Computed values

DD-r²SCANH with spin-orbit coupling predicts that CaAs₂O₆ (space group P6₃/mcm) has a calculated band gap of 7.28 eV.
HSE06 hybrid DFT gives CsInWO₄Br₂ (space group C2/m) a calculated band gap of 4.45 eV.
HSEsol gives ordered Ge₀.₇₅Si₀.₂₅O₂ (space group Immm) a calculated band gap of 4.77 eV.
r²SCANh gives ordered ZnI₂.₅Cl₀.₅ (space group P2₁/m) a calculated band gap of 2.31 eV.